DFT results

We ran HISS on a (001)-cut slab of Mg5In2Sn2 (around 12 Å in thickness, indices relative to the ordered structure's axes, outermost In exchanged for Al) (remark: doubtful) and found that its density of states N(E) averaged over approximately E_F ± 0.2 eV is 0.315 states/eV per atom.

When ordered Mg0.25Cd0.75Se (#215) is calculated with WC, the m_h* (harmonic average over directions) is 0.228 m_e.

When ordered In0.8Ga0.2P0.8Sb0.2(010) (#44) (t_film = 8.4 Å) is calculated with hybrid DFT (HSE06) (remark: doubtful: it includes the strain energy of another functional's geometry), the surface energy per unit area is 0.57 J/m2.

When ordered ZnSn0.5Ge0.5P2 (#82) is calculated with DFT (LDA), the theoretical VBM–CBM gap is 0.93 eV.